DFT results

Compound	Space group	System	Functional	Result
Hf2ZrTiS8	P1	N substituting for S (site 8 of 8), 1 in 16	SevenNet-0+D3(BJ) (machine-learned potential)	substitution energy 1.4 eV
Li2TeI6	R-3	sheet, 1 layer	rVV10	electron affinity 4.5 eV